DFT results

According to r2SCAN+U, with HSE06's ε∞, beta-VTeO4 has a max. Gamma-point phonon frequency (incl. LO/TO splitting) of 1020 1/cm and a largest principal refractive index of 2.11. At the r2SCAN+U, with HSE06's ε∞ level, calcite-type vanadium borate shows a max. Gamma-point phonon frequency (incl. LO/TO splitting) of 1381 1/cm and a zero-frequency birefringence of 0.0779.